Computed values

Compound	System	Theory	Remark	Log10 of the rate constant of the reaction from the adsorbed state in s⁻¹ (250 °C)
a-SiO2 with an OH site density of 4.1 sites/nm²	reaction O-[C3H9Si]* + Ru(EtCp)(dmpd) → O-Ru(EtCp)* + [C3H9Si]dmpd (Ru(EtCp)(dmpd) = (2,4-dimethylpentadienyl)(ethylcyclopentadienyl)ruthenium) at a full inhibitor layer of (dimethylamino)trimethylsilane (bound by SiMe3(NMe2) + H* → SiC3H9* + C2H7N; 2.8 per nm²), less one molecule per cell,, surface cell area 1.45 nm², p = 10 Pa	transition-state theory on optB88-vdW//r²SCAN+rVV10	not checked against measurements; a higher saddle may lie on the way; from a constrained structure, not a true saddle; one patch of a glass that a learned potential made; the slab has a lower form; with estimated vibrations	-13.9